Calculated properties

Cl at the Σ3 (112) symmetric tilt boundary with a [1-10] tilt axis in fcc rhodium, replacing Rh, 2.83 solute atoms per nm²
functional: r2SCAN
minimum Cl-Rh distance: 2.33 Å
Bader charge of the Cl solute: -0.37 e
Δδ_n (normal expansion, relative to clean GB): 0.11 Å